HF* dissociation to F* + H* on F-precovered (17.7 nm⁻²) Si-terminated Mo3Si(110) (1.35 nm² cell) was studied in harmonic transition-state theory on r2SCAN+rVV10//rev-vdW-DF2 (remark: the same calculation in rev-vdW-DF2 missed its lab check on clean surfaces' barriers; the surface itself rearranges; the barrier may be too high, as the path starts above the reactants' lowest state; the layer rearranges into a higher form than its reference, and a lower one may exist), where its log10(k_f/s⁻¹) at 200 °C equals -8.9, its log10(k_f/s⁻¹) at 300 °C equals -5.5 and its log10(k_f/s⁻¹) at 400 °C equals -3.1. the reaction CF2C(OH)CHC(CF3)OH* → CF3C(O)CHC(CF2)OH* + H* on Al/Cu-terminated η2-CuAl(001) (axes b < c < a) was studied in harmonic transition-state theory on r2SCAN+rVV10//rev-vdW-DF2 (remark: the same calculation in rev-vdW-DF2 missed its lab check on barriers), where its log10(k_f/s⁻¹) at 200 °C equals 7.3, its log10(k_f/s⁻¹) at 300 °C equals 8.3, its log10(k_f/s⁻¹) at 400 °C equals 9.1, its log10 k_b (s⁻¹ per site, unit coverages) at 300 °C equals 2.8 and its base-10 logarithm of the reactive sticking coefficient at 300 °C equals 0.0. Within harmonic transition-state theory on rev-vdW-DF2, the reaction cyclo[CH2CH2CHCHCH]* → CpH* + H* on Mo/Si-terminated tetragonal MoSi2(110) (remark: this method missed its lab check on barriers) is found to have a log10(k_f/s⁻¹) at 200 °C of 8.7, a log10(k_f/s⁻¹) at 300 °C of 9.4, a log10(k_f/s⁻¹) at 400 °C of 9.9 and a log10 k_b (s⁻¹ per site, unit coverages) at 300 °C of 7.9. the reaction Al(acac)Cl* → AlCl* + acac* on Al-terminated NiAl(100) (acac: acetylacetonate) was studied in harmonic transition-state theory on optB88-vdW//rev-vdW-DF2 (remark: the same calculation in rev-vdW-DF2 missed its lab check on barriers; the saddle has no imaginary mode on a rigid slab), where its log10(k_f/s⁻¹) at 200 °C equals 2.5, its log10(k_f/s⁻¹) at 300 °C equals 4.5, its log10(k_f/s⁻¹) at 400 °C equals 5.8 and its log10 k_b (s⁻¹ per site, unit coverages) at 300 °C equals 5.1. Within harmonic transition-state theory on optB88-vdW//rev-vdW-DF2, the reaction Ir(acac)(CO)2* + O* → Ir(acac)(CO)* + CO2* on Ir(111) precovered with 7.4 O per nm² (1.61 nm² cell, acac: acetylacetonate) (remark: the same calculation in rev-vdW-DF2 missed its lab check on clean surfaces' barriers; the barrier may be too low, as DFT didn't follow the whole path; may be too fast, as any rise to the separated fragments isn't counted) is found to have a common logarithm of the rate constant of the forward reaction in s⁻¹ per site, at 200 °C and unit coverages of -2.6, a common logarithm of the rate constant of the forward reaction in s⁻¹ per site, at 300 °C and unit coverages of 0.4 and a common logarithm of the rate constant of the forward reaction in s⁻¹ per site, at 400 °C and unit coverages of 2.6. *Ru(C2H5)F4 → *Ru(C2H4)F4 + *H on the Al/Ru-terminated RuAl(110) facet was studied in harmonic transition-state theory on RPBE//rev-vdW-DF2, where its log10(k_f/s⁻¹) at 200 °C equals -0.1, its log10(k_f/s⁻¹) at 300 °C equals 2.1, its log10(k_f/s⁻¹) at 400 °C equals 3.7 and its log10 k_b (s⁻¹ per site, unit coverages) at 300 °C equals -0.8. the reaction Ni(tmeda)Cl* → NiCl* + tmeda* on Ni/Si-terminated NiSi(010) (axes b < a < c) (tmeda: tetramethylethylenediamine) was studied in harmonic transition-state theory on r2SCAN+rVV10//rev-vdW-DF2 (remark: the same calculation in rev-vdW-DF2 missed its lab check on barriers; the saddle has no imaginary mode on a rigid slab; the surface itself rearranges), where its log10(k_f/s⁻¹) at 200 °C equals 9.0, its log10(k_f/s⁻¹) at 300 °C equals 9.6, its log10(k_f/s⁻¹) at 400 °C equals 10.1 and its log10 k_b (s⁻¹ per site, unit coverages) at 300 °C equals 7.1. the reaction Al(CH3)2Cl2* → Al(CH3)2Cl* + Cl* on Al-terminated Ni2Al3(10-11) was studied in harmonic transition-state theory on rev-vdW-DF2 (remark: this method missed its lab check on barriers), where its log10(k_f/s⁻¹) at 200 °C equals 11.0, its log10(k_f/s⁻¹) at 300 °C equals 11.2, its log10(k_f/s⁻¹) at 400 °C equals 11.4 and its log10 k_b (s⁻¹ per site, unit coverages) at 300 °C equals 9.1. the reaction Ru(cod)(CO)3* → Ru(CO)3* + cod* on Ru(0001) precovered with 10.1 H per nm² (1.59 nm² cell, cod: 1,5-cyclooctadiene) was studied in harmonic transition-state theory on RPBE//rev-vdW-DF2 (remark: a bond is so stretched that an adsorbate may be little more than its pieces; a ligand is bound by another atom than usual; the search may have missed a lower arrangement of the layer; only an estimate, as no saddle converged; may be too fast, as any rise to the separated fragments isn't counted), where its log10(k_f/s⁻¹) at 200 °C equals -9.8, its log10(k_f/s⁻¹) at 300 °C equals -5.5 and its log10(k_f/s⁻¹) at 400 °C equals -2.5. Within harmonic transition-state theory on optB88-vdW//rev-vdW-DF2, the dissociation of adsorbed HCOOH into adsorbed HCOO and H on Rh(111) with 1.3 preadsorbed Cp ligands per nm² (1.57 nm² cell) (remark: the same calculation in rev-vdW-DF2 missed its lab check on clean surfaces' barriers) is found to have a log10(k_f/s⁻¹) at 200 °C of 11.7, a log10(k_f/s⁻¹) at 300 °C of 11.9, a log10(k_f/s⁻¹) at 400 °C of 12.1 and a log10 k_b (s⁻¹ per site, unit coverages) at 300 °C of 5.0. the reaction AlCpCl2* → AlCpCl* + Cl* on Al-terminated D023-ZrAl3(110) was studied in harmonic transition-state theory on r2SCAN+rVV10//rev-vdW-DF2 (remark: the same calculation in rev-vdW-DF2 missed its lab check on barriers), where its log10(k_f/s⁻¹) at 200 °C equals 11.7, its log10(k_f/s⁻¹) at 300 °C equals 11.9, its log10(k_f/s⁻¹) at 400 °C equals 12.0, its log10 k_b (s⁻¹ per site, unit coverages) at 300 °C equals 11.4 and its base-10 logarithm of the reactive sticking coefficient at 300 °C equals 0.0. the reaction Ti(CH3)Cl3* + H* → TiCl3* + CH4* on Al-terminated Al3Ti(110) precovered with 17.1 H per nm² (1.4 nm² cell) was studied in harmonic transition-state theory on rev-vdW-DF2 (remark: this method missed its lab check on clean surfaces' barriers; the layer rearranges into a higher form than its reference, and a lower one may exist; the search may have missed a lower arrangement of the layer; may be too fast, as any rise to the separated fragments isn't counted), where its common logarithm of the rate constant of the forward reaction in s⁻¹ per site, at 200 °C and unit coverages equals 5.9, its common logarithm of the rate constant of the forward reaction in s⁻¹ per site, at 300 °C and unit coverages equals 6.9 and its common logarithm of the rate constant of the forward reaction in s⁻¹ per site, at 400 °C and unit coverages equals 7.5. the surface reaction WOF4_ad → WF4_ad + O_ad on Si-terminated WSi2(112) (tetragonal phase) in the presence of 6.4 coadsorbed Cl per nm² (1.24 nm² cell) was studied in harmonic transition-state theory on RPBE//rev-vdW-DF2 (remark: the surface itself rearranges; the layer has a lower arrangement that the search missed; the saddle has no imaginary mode on a rigid slab; may include a further rebuilding of the surface; may be too fast, as any rise to the separated fragments isn't counted; the reactant is unbound in this method, so this means little), where its log10(k_f/s⁻¹) at 200 °C equals -19.9, its log10(k_f/s⁻¹) at 300 °C equals -14.5 and its log10(k_f/s⁻¹) at 400 °C equals -10.6. the reaction HfH(NH2)CpCl2* → HfHCpCl2* + NH2* on Hf/N-terminated HfN(100) was studied in harmonic transition-state theory on optB88-vdW//rev-vdW-DF2 (remark: the same calculation in rev-vdW-DF2 missed its lab check on barriers), where its log10(k_f/s⁻¹) at 200 °C equals 4.5, its log10(k_f/s⁻¹) at 300 °C equals 5.9, its log10(k_f/s⁻¹) at 400 °C equals 6.8 and its log10 k_b (s⁻¹ per site, unit coverages) at 300 °C equals 7.7. Within harmonic transition-state theory on r2SCAN+rVV10//rev-vdW-DF2, the reaction Pt(CH2CHCH2)2* → Pt(CH2CHCH2)(CH2CCH2)* + H* on Pt(111) (remark: the same calculation in rev-vdW-DF2 missed its lab check on barriers) is found to have a log10(k_f/s⁻¹) at 200 °C of 7.4, a log10(k_f/s⁻¹) at 300 °C of 8.5, a log10(k_f/s⁻¹) at 400 °C of 9.3, a log10 k_b (s⁻¹ per site, unit coverages) at 300 °C of 5.9 and a base-10 logarithm of the reactive sticking coefficient at 300 °C of 0.0. Within harmonic transition-state theory on rev-vdW-DF2, the SiCl2CH3* fragmentation step giving CH3* + SiCl2* on a Ti5Si3(0001) slab with an Si/Ti mixed termination (remark: this method missed its lab check on barriers; the program warned about an electronic state) is found to have a log10(k_f/s⁻¹) at 200 °C of -4.0, a log10(k_f/s⁻¹) at 300 °C of -0.8, a log10(k_f/s⁻¹) at 400 °C of 1.4 and a log10 k_b (s⁻¹ per site, unit coverages) at 300 °C of -5.4. the reaction Ni(Me-amd)* → Ni* + Me-amd* on Si-terminated NiSi2(111) precovered with 5.2 Cl per nm² (1.15 nm² cell, Me-amd: N,N'-dimethylacetamidinate) was studied in harmonic transition-state theory on RPBE//rev-vdW-DF2, where its log10(k_f/s⁻¹) at 200 °C equals -5.2, its log10(k_f/s⁻¹) at 300 °C equals -2.1, its log10(k_f/s⁻¹) at 400 °C equals 0.1 and its log10 k_b (s⁻¹ per site, unit coverages) at 300 °C equals -2.4. Within harmonic transition-state theory on r2SCAN+rVV10//rev-vdW-DF2, the reaction SiHCl3* → SiHCl2* + Cl* on Ru/Si-terminated CsCl-type RuSi(110) with 6.2 CO per nm² preadsorbed (0.97 nm² cell) (remark: the same calculation in rev-vdW-DF2 missed its lab check on clean surfaces' barriers; DFT didn't follow the whole path) is found to have a log10(k_f/s⁻¹) at 200 °C of -2.2, a log10(k_f/s⁻¹) at 300 °C of 0.1, a log10(k_f/s⁻¹) at 400 °C of 1.8 and a log10 of the probability of reaction per impinging gas molecule at 300 °C, provided the layer does not block it of -10.5. Within harmonic transition-state theory on RPBE//rev-vdW-DF2, the reaction ScCp2Cl* → ScCp2* + Cl* on Al/Sc-terminated Al3Sc(111) precovered with 10.3 Sc per nm² (2.03 nm² cell) (remark: the program warned about an electronic state; an adsorbed state may be short-lived; it may split as it lands; may be too fast, as any rise to the separated fragments isn't counted) is found to have a log10(k_f/s⁻¹) at 200 °C of 11.6, a log10(k_f/s⁻¹) at 300 °C of 11.8 and a log10(k_f/s⁻¹) at 400 °C of 11.9. the reaction SiH3CH3* → CH3* + SiH3* on Si-terminated IrSi(011) (axes b < a < c) precovered with 5.1 F per nm² (1.57 nm² cell) was studied in harmonic transition-state theory on rev-vdW-DF2 (remark: this method missed its lab check on clean surfaces' barriers; it may split as it lands; the barrier may be too high, as the path starts above the reactants' lowest state; the surface itself rearranges; the layer rearranges into a higher form than its reference, and a lower one may exist), where its log10(k_f/s⁻¹) at 200 °C equals -19.5, its log10(k_f/s⁻¹) at 300 °C equals -13.9 and its log10(k_f/s⁻¹) at 400 °C equals -10.0. the dissociation step *MoO2(CH3)I → *MoO2I + *CH3 on the (111) facet of Mo was studied in harmonic transition-state theory on r2SCAN+rVV10//rev-vdW-DF2 (remark: the same calculation in rev-vdW-DF2 missed its lab check on barriers), where its log10(k_f/s⁻¹) at 200 °C equals 12.5, its log10(k_f/s⁻¹) at 300 °C equals 12.6 and its log10(k_f/s⁻¹) at 400 °C equals 12.6. Within harmonic transition-state theory on rev-vdW-DF2, CHCHC(C)CHCH* decomposition to CHCHCCHCH* + C* on Si-terminated HfSi (210) (axes ordered b < c < a) (remark: this method missed its lab check on barriers; the surface itself rearranges) is found to have a log10(k_f/s⁻¹) at 200 °C of 4.9, a log10(k_f/s⁻¹) at 300 °C of 6.3, a log10(k_f/s⁻¹) at 400 °C of 7.4 and a log10 k_b (s⁻¹ per site, unit coverages) at 300 °C of 6.8. the reaction Al(hfac)I2* → Al(hfac)I* + I* on Al/Cu-terminated θ-CuAl2(101) (hfac: hexafluoroacetylacetonate) was studied in harmonic transition-state theory on rev-vdW-DF2 (remark: this method missed its lab check on barriers), where its log10(k_f/s⁻¹) at 200 °C equals 10.9, its log10(k_f/s⁻¹) at 300 °C equals 11.1, its log10(k_f/s⁻¹) at 400 °C equals 11.3, its log10 k_b (s⁻¹ per site, unit coverages) at 300 °C equals 5.2 and its base-10 logarithm of the reactive sticking coefficient at 300 °C equals 0.0. Within harmonic transition-state theory on rev-vdW-DF2, Si3H8(a) → SiH3SiH2SiH2(a) + H(a) on Si-terminated NbSi2(10-12) predosed to a coverage of 9.1 Cl atoms/nm² (1.53 nm² cell) (remark: this method missed its lab check on clean surfaces' barriers; the surface itself rearranges; an adsorbed state may be short-lived; it may split as it lands; the layer has a lower arrangement that the search missed; the layer rearranges into a higher form than its reference, and a lower one may exist; the search may have missed a lower arrangement of the layer; may include a further rebuilding of the surface; the barrier may be far too high, as the top wasn't joined to the reactant; getting through the layer probably has a higher barrier; no saddle, as the path falls straight to the products; further bonds break past the saddle) is found to have a log10(k_f/s⁻¹) at 200 °C of 3.5, a log10(k_f/s⁻¹) at 300 °C of 4.6 and a log10(k_f/s⁻¹) at 400 °C of 5.3. Within harmonic transition-state theory on optB88-vdW//rev-vdW-DF2, the surface reaction CH3N(C)CH2C(CH3)O_ads → CH3N(C)CH2C(CH2)O_ads + H_ads on single-crystal Ni(111) (remark: the same calculation in rev-vdW-DF2 missed its lab check on barriers) is found to have a log10(k_f/s⁻¹) at 200 °C of 8.0, a log10(k_f/s⁻¹) at 300 °C of 8.9, a log10(k_f/s⁻¹) at 400 °C of 9.5 and a log10 k_b (s⁻¹ per site, unit coverages) at 300 °C of 5.6. Within harmonic transition-state theory on r2SCAN+rVV10//rev-vdW-DF2, the reaction Sc(MeCp)* → Sc* + (MeCp)* on Sc/Si-terminated ScSi(010) (axes c < a < b) (remark: the same calculation in rev-vdW-DF2 missed its lab check on barriers; the saddle has no imaginary mode on a rigid slab; DFT didn't follow the whole path) is found to have a log10(k_f/s⁻¹) at 200 °C of -1.4, a log10(k_f/s⁻¹) at 300 °C of 0.9, a log10(k_f/s⁻¹) at 400 °C of 2.5 and a log10 k_b (s⁻¹ per site, unit coverages) at 300 °C of 9.0. Within harmonic transition-state theory on optB88-vdW//rev-vdW-DF2, the reaction Ti(CH3)2Cp2* → Ti(CH2)(CH3)Cp2* + H* on Si/Ti-terminated C54-TiSi2(131) (axes a < b < c) (remark: the same calculation in rev-vdW-DF2 missed its lab check on barriers; the barrier may be too low, as DFT didn't follow the whole path) is found to have a log10(k_f/s⁻¹) at 200 °C of 5.2, a log10(k_f/s⁻¹) at 300 °C of 6.4, a log10(k_f/s⁻¹) at 400 °C of 7.3 and a base-10 logarithm of the reactive sticking coefficient at 300 °C of 0.0. Within harmonic transition-state theory on optB88-vdW//rev-vdW-DF2, the reaction SiClI3* → SiClI2* + I* on Si-terminated Mo5Si3(110) (remark: the same calculation in rev-vdW-DF2 missed its lab check on barriers) is found to have a log10(k_f/s⁻¹) at 200 °C of 0.5, a log10(k_f/s⁻¹) at 300 °C of 2.7, a log10(k_f/s⁻¹) at 400 °C of 4.2, a log10 k_b (s⁻¹ per site, unit coverages) at 300 °C of -2.3 and a base-10 logarithm of the reactive sticking coefficient at 300 °C of 0.0. Within harmonic transition-state theory on rev-vdW-DF2, the reaction SiHCl3* → SiCl3* + H* on Si-terminated CoSi2(111) precovered with 2.7 Me-amd per nm² (1.49 nm² cell, Me-amd: N,N'-dimethylacetamidinate) (remark: this method missed its lab check on clean surfaces' barriers; the layer has a lower arrangement that the search missed; the barrier may be too low, as DFT didn't follow the whole path; may be too fast, as any rise to the separated fragments isn't counted) is found to have a log10(k_f/s⁻¹) at 200 °C of 9.6, a log10(k_f/s⁻¹) at 300 °C of 10.2, a log10(k_f/s⁻¹) at 400 °C of 10.6 and a log10 of the probability of reaction per impinging gas molecule at 300 °C, provided the layer does not block it of -2.7. the dissociation of adsorbed H2 into 2 adsorbed H on Al/Ir-terminated IrAl(110) precovered with N(CH3)2 at 2.9 per nm² (1.02 nm² cell) was studied in harmonic transition-state theory on rev-vdW-DF2 (remark: this method missed its lab check on clean surfaces' barriers; the saddle is mainly another motion than the bond's breaking), where its log10(k_f/s⁻¹) at 200 °C equals 9.7, its log10(k_f/s⁻¹) at 300 °C equals 10.0, its log10(k_f/s⁻¹) at 400 °C equals 10.3, its log10 k_b (s⁻¹ per site, unit coverages) at 300 °C equals 0.1 and its log10 of the probability of reaction per impinging gas molecule at 300 °C, provided the layer does not block it equals -1.8. Within harmonic transition-state theory on RPBE//rev-vdW-DF2, the CH2OH* → HCHO* + H* step on ZrSi2(021) with Si termination and axes c < a < b is found to have a log10(k_f/s⁻¹) at 200 °C of 6.1, a log10(k_f/s⁻¹) at 300 °C of 7.3, a log10(k_f/s⁻¹) at 400 °C of 8.1 and a log10 k_b (s⁻¹ per site, unit coverages) at 300 °C of 3.1. Within harmonic transition-state theory on rev-vdW-DF2, the formation of Mo(CO)5* and CO* from Mo(CO)6* on the Mo/N-terminated (001) facet of β-phase Mo2N (remark: this method missed its lab check on barriers; only an estimate, as no saddle converged) is found to have a log10(k_f/s⁻¹) at 200 °C of 9.3, a log10(k_f/s⁻¹) at 300 °C of 9.9, a log10(k_f/s⁻¹) at 400 °C of 10.4, a log10 k_b (s⁻¹ per site, unit coverages) at 300 °C of -3.9 and a base-10 logarithm of the reactive sticking coefficient at 300 °C of 0.0.